Within harmonic transition-state theory on optB88-vdW//rev-vdW-DF2, MoO(CH<sub>2</sub>CHCHCH<sub>2</sub>)* dissociation into MoO* and CH<sub>2</sub>CHCHCH<sub>2</sub>* on Mo(110) (remark: the same calculation in rev-vdW-DF2 missed its lab check on barriers; close to its periodic image, so may depend on the cell's size) is found to have a log10(k<sub>f</sub>/s⁻¹) at 200 °C of 3.5, a log10(k<sub>f</sub>/s⁻¹) at 300 °C of 5.3 and a log10(k<sub>f</sub>/s⁻¹) at 400 °C of 6.5.
Within harmonic transition-state theory on r²SCAN+rVV10//rev-vdW-DF2, the elementary step CHC* + O* → C2* + OH* on W(110) (remark: the same calculation in rev-vdW-DF2 missed its lab check on barriers) is found to have a log10 of the forward rate constant in s⁻¹ at 200 °C, per site at unit coverages of -6.2, a log10 of the forward rate constant in s⁻¹ at 300 °C, per site at unit coverages of -2.8, a log10 of the forward rate constant in s⁻¹ at 400 °C, per site at unit coverages of -0.4 and a log10 k<sub>b</sub> (s⁻¹ per site, unit coverages) at 300 °C of 7.1.
Within harmonic transition-state theory on r²SCAN+rVV10//rev-vdW-DF2, the Langmuir–Hinshelwood step NH<sub>3</sub>* + F* → NH<sub>2</sub>* + HF* on the (111) surface of Ir precovered with 13.6 F per nm² (1.03 nm² surface supercell) (remark: the same calculation in rev-vdW-DF2 missed its lab check on clean surfaces' barriers; only an estimate, as no saddle converged; may be too fast, as any rise to the separated fragments isn't counted) is found to have a log10 of the forward rate constant in s⁻¹ at 200 °C, per site at unit coverages of 0.8, a log10 of the forward rate constant in s⁻¹ at 300 °C, per site at unit coverages of 3.0 and a log10 of the forward rate constant in s⁻¹ at 400 °C, per site at unit coverages of 4.6.
Ru(CO)<sub>3</sub>* → Ru(CO)<sub>2</sub>* + CO* on Al-terminated RuAl(100) was studied in harmonic transition-state theory on RPBE//rev-vdW-DF2, where its log10(k<sub>f</sub>/s⁻¹) at 200 °C equals -6.1, its log10(k<sub>f</sub>/s⁻¹) at 300 °C equals -2.9, its log10(k<sub>f</sub>/s⁻¹) at 400 °C equals -0.6 and its log10 k<sub>b</sub> (s⁻¹ per site, unit coverages) at 300 °C equals 3.4.